The reaction Mo(CO)3(cht·H)* + H2 → Mo(CO)2(cht·H)(H2)* + CO on amorphous SiO2 with 4.1 OH per nm², carrying the product of O-H* + Mo(cht)(CO)3 → O-Mo(CO)3(cht·H)* (1.45 nm² surface unit cell) was studied in rev-vdW-DF2//r²SCAN+rVV10 (remark: not checked against measurements; one patch of a glass that a learned potential made; the slab has a lower form), where its reaction energy from the separated reactants to the separated products equals 1.09 eV. Within rev-vdW-DF2, the reaction Ta(NH2)I* + H* → Ta(NH2)* + HI* on N-terminated ε-TaN(10-11) (remark: this method puts whole depositions too far uphill) is found to have a reaction energy with each species adsorbed separately of 2.52 eV. The reaction H* + H* → H2(g) (recombinative desorption) at two neighbouring top atoms (Ge-H and Ge-H) on Ge(111) surface with H termination (surface cell area 1.25 nm²) was studied in RPBE//r²SCAN+rVV10 (remark: not checked against measurements), where its E_rxn to fully separated products equals 1.07 eV, its reaction energy ΔE before by-product desorption, products adsorbed equals 1.35 eV and its product desorption energy equals -0.28 eV. the reaction SiN(CH3)2* + H* → HN(CH3)2* + Si* on Co/Si-terminated CoSi(100) was studied in optB88-vdW//rev-vdW-DF2 (remark: not checked against measurements), where its reaction energy with each species adsorbed separately equals -0.34 eV.